DFT results

Calculations on the Sr-Ca-Y-Rh compound SrCa2YRh in P4/mmm, No. 123 with r²SCAN yield an elastic constant (C11) of 56.6 GPa, an elastic constant (C12) of 16.1 GPa, an elastic constant (C13) of 21.2 GPa, an elastic constant (C33) of 84.1 GPa, an elastic constant (C44) of 17.6 GPa and an elastic constant (C66) of 11.6 GPa. With r²SCAN+rVV10, we obtain for Cs4Zr6BBr17 in P-42_1m, No. 113 a volume of 32.4 Å³/atom. Calculations on the Ca-La-Al compound CaLa2Al9 in R-3m, No. 166 with r²SCAN yield a nearest neighbours (Al–Al) of 2.70 Å, a nearest neighbours (La–Al) of 3.29 Å and a nearest neighbours (Ca–Al) of 3.31 Å. With r²SCAN, we obtain for platinum gallium germanide (Pt2GaGe) in Pmmn, No. 59 an interband ε2 (3 eV) of 9.5 and an interband ε2 (5 eV) of 8.5. Calculations on Bi2(O2)F6 in P2_1/c, No. 14 with r²SCAN yield an energy of formation of -2.00 eV/atom. With r²SCAN+rVV10, we obtain for SmAsTe in Pnma (remark: 4f levels left out) an energy above hull of 0.0 meV/atom, a density of 7.48 g/cm³ and a formation energy with spin-orbit coupling of -1.431 eV/atom. Calculations on sodium erbium bismuth selenide (Na3ErBi2Se6) in C2/m, No. 12 with r²SCAN+rVV10 yield an energy of formation of -1.23 eV/atom. With r²SCAN+U, we obtain for BaCr3(BO3)4 in R32, No. 155 a net moment of 0.40 μB/atom. Calculations on CaYAuSn in F-43m with r²SCAN yield an electrons per atom (filled shells, Sn 5p) of 3.6 and a band centre from the Fermi level (filled shells, Sn 5p) of -2.28 eV. With r²SCAN+rVV10, we obtain for La2CuBi4 in P-4m2 a nearest neighbours (Cu–Bi) of 2.67 Å, a nearest neighbours (Bi–Bi) of 3.23 Å and a nearest neighbours (La–Cu) of 3.23 Å. With HSE, we obtain for LaP5O14 in P1, No. 1 a calculated least direct gap of 7.51 eV and a calculated band gap with spin-orbit coupling of 7.38 eV. Calculations on Na4Mn2(P2O7)F6 in P2/c with r²SCAN+U yield an effective density of valence states at 300 K of 1.3e+21 per cm³, a distance to the next valence band of its spin of 0.00 eV and a distance to the valence top of the other spin of 0.19 eV. With r²SCAN, we obtain for the Tm-Cu-In compound Tm2Cu2In in P4/mbm, No. 127 a shear modulus of 39.3 GPa, a Young's modulus of 102 GPa, a Poisson ratio of 0.30, a density of 9.62 g/cm³, a hydrostatic bulk modulus of 83.2 GPa and a universal anisotropy index of 0.33. Calculations on BaCa2MgSi2O8 in P-3m1, No. 164 with r²SCAN yield a distance to the next valence band of 0.13 eV. Calculations on Y4Ge2N in I4/mmm with r²SCAN yield a states at the Fermi level per eV per atom of its element (Y 4d) of 1.10, a states at the Fermi level per eV per atom of its element (Ge 4s) of 0.008, a states at the Fermi level per eV per atom of its element (Ge 4p) of 0.10 and a states at the Fermi level per eV per atom of its element (N 2p) of 0.077. Calculations on NaCuTeSe3 in P2_1/m, No. 11 with r²SCAN+rVV10 yield a plasma frequency of 0.97 eV, a rms Fermi velocity of 2.30 ×10⁵ m/s, a resistivity times mean free path of 157 ×10⁻¹⁶ Ω m², a lowest plasma frequency of 0.28 eV, a highest plasma frequency of 1.50 eV and a resistivity times mean free path along best axis of 66.3 ×10⁻¹⁶ Ω m². With r²SCAN, we obtain for the Ti-Zn-Ga compound Ti5Zn4Ga in P4/mmm, No. 123 an interband ε2 (3 eV) of 15 and an interband ε2 (5 eV) of 6.8. With r²SCAN+SOC, we obtain for lanthanum silver chloride (LaAg2Cl5) in C2/c, No. 15 a valence spin splitting of 0.00 meV, a valence spin splitting coefficient α of 0.00 eV Å, a conduction spin splitting of 0.00 meV and a conduction spin splitting coefficient α of 0.00 eV Å. Calculations on scandium tantalum ruthenium boride (ScTa2Ru5B2) in Cmmm, No. 65 with r²SCAN yield a mean Bader basin volume (Sc) of 10.0 Å³, a mean Bader basin volume (Ta) of 12.8 Å³, a mean Bader basin volume (Ru) of 16.6 Å³ and a mean Bader basin volume (B) of 7.7 Å³. With r²SCAN+SOC, we obtain for Ba2TeSe in P4/mmm, No. 123 a valence spin splitting of 0.00 meV, a valence spin splitting coefficient α of 0.00 eV Å, a conduction spin splitting of 0.00 meV and a conduction spin splitting coefficient α of 0.00 eV Å. Calculations on La2Mg4RuIr in Amm2 with r²SCAN yield a mean Bader charge (La) of 1.13 e, a mean Bader charge (Mg) of 1.09 e, a mean Bader charge (Ru) of -3.19 e and a mean Bader charge (Ir) of -3.44 e. Calculations on the Eu-Co-Al compound EuCo2Al9 in P6/mmm, No. 191 with r²SCAN yield an interband ε2 (0.5 eV) of 12, an interband ε2 (0.75 eV) of 18, an interband ε2 (1 eV) of 24, an interband ε2 (1.25 eV) of 24, an interband ε2 (1.5 eV) of 27 and an interband ε2 (2 eV) of 32. With r²SCAN, we obtain for nickel germanide (Ni19Ge12) in C2, No. 5 a nearest neighbours (Ni–Ge) of 2.32 Å. With r²SCAN, we obtain for lanthanum aluminum arsenide (La5Al2As) in I4/mcm, No. 140 an electrons per atom (filled shells, As 4s) of 1.6, a band centre from the Fermi level (filled shells, As 4s) of -10.68 eV, an electrons per atom (filled shells, As 4p) of 3.7 and a band centre from the Fermi level (filled shells, As 4p) of -2.82 eV. With r²SCAN, we obtain for cesium thallium ruthenium fluoride (CsTlRuF6) in Imm2, No. 44 a nearest neighbours (Ru–F) of 1.88 Å, a nearest neighbours (Tl–F) of 2.63 Å and a nearest neighbours (Cs–F) of 3.03 Å. With r²SCAN+rVV10, we obtain for kingite (Al3(PO4)2F3·7H2O) an electrons per atom (filled shells, O 2p) of 5.1, a band centre from the valence band top (filled shells, O 2p) of -3.33 eV, an electrons per atom (filled shells, F 2p) of 5.7 and a band centre from the valence band top (filled shells, F 2p) of -3.73 eV. With r²SCAN, we obtain for lanthanum palladium zinc germanide (LaPdZnGe2) in I-4m2, No. 119 a states at the Fermi level per eV per atom of its element (La 5d) of 0.39, a states at the Fermi level per eV per atom of its element (La 4f) of 0.066, a states at the Fermi level per eV per atom of its element (Pd 4d) of 0.17, a states at the Fermi level per eV per atom of its element (Zn 3d) of 0.009, a states at the Fermi level per eV per atom of its element (Ge 4s) of 0.018 and a states at the Fermi level per eV per atom of its element (Ge 4p) of 0.21. With r²SCAN, we obtain for IrNb3Te6 in P6322 a nearest neighbours (Ir–Te) of 2.70 Å and a nearest neighbours (Nb–Te) of 2.79 Å. With r²SCAN+rVV10, we obtain for La6SbAs5 in C2/m, No. 12 a colour CIELAB (L*) of 64, a colour CIELAB (a*) of 3, a colour CIELAB (b*) of -2 and a colour CIELAB (C*) of 4. With r²SCAN+rVV10, we obtain for rubidium sodium calcium chloride (RbNaCa2Cl6) in R3, No. 146 a field gradient Vzz (Rb) of 3.84 ×10²¹ V/m², a field gradient's asymmetry (Rb) of 0.00, a quadrupole coupling size (Rb) of 12.4 MHz, a highest NQR line (Rb) of 6.20 MHz, a field gradient Vzz (Na) of 0.187 ×10²¹ V/m² and a field gradient's asymmetry (Na) of 0.00. With r²SCAN, we obtain for calcium lanthanum scandium oxide (CaLa7Sc8O24) in Pm, No. 6 a field gradient Vzz (Ca) of -2.90 ×10²¹ V/m², a field gradient's asymmetry (Ca) of 0.07, a quadrupole coupling size (Ca) of 2.86 MHz and a highest NQR line (Ca) of 0.612 MHz. Calculations on the Sc-Cr-Ru compound Sc2CrRu3 in P6_3/mmc, No. 194 with r²SCAN yield a mean Bader charge (Sc) of 1.55 e, a mean Bader charge (Cr) of 0.37 e and a mean Bader charge (Ru) of -1.16 e.